Calculated properties

Zr$_8$O$_2$N$_3$(0001) slab (R-3m); r²SCAN; surface energy 1.87 J/m2
CoMnGe(201) slab (Pnma); r²SCAN; work function 4.42 eV
ZnBa$_3$O$_4$ (Pnma); HSE; calculated least direct gap 4.36 eV; density 6.27 g/cm³; energy above competing phases 96 meV/atom
Sr2CuAl7 (P4mm); r2SCAN+rVV10; mean surface energy of the equilibrium shape 1.14 J/m²; share of the equilibrium shape on its main form of face 36 %; flatness of the equilibrium shape 1; elongation of the equilibrium shape 1.09; sphericity of the equilibrium shape 0.96; formation energy of a 5 nm particle -0.101 eV per atom
SnIn$_2$Sc(111) slab (P4/mmm); r²SCAN; work function 3.99 eV
YAsTe (Pnma); HSE06 with spin-orbit coupling; calculated band gap 0.52 eV
Al$_8$Ga$_7$Ag$_{16}$SbS$_{32}$ (I-4); r2SCANh; energy of formation -0.77 eV/atom
PtPd$_{23}$Sr$_8$O$_{32}$ (I-4m2); r²SCAN; calculated band gap 0.00 eV
Sn$_7$In$_6$(11-23) slab (R-3m); RPBE (remark: perhaps lowered by a distortion); surface energy 0.21 J/m2
Nb$_2$BS (P6$_3$/mmc); r²SCAN; energy of formation -1.02 eV/atom
KPbIO6 (P312), (11-22) surface; r²SCAN; surface energy 0.69 J/m2
B1 LaP; r²SCAN; density 5.04 g/cm³; energy above competing phases -236 meV/atom; cohesive energy 5.49 eV/atom; vs observed: density = 5.22 g/cm³, cohesive energy = 1050 kJ/mol, or 5.441 eV per atom (heats of formation)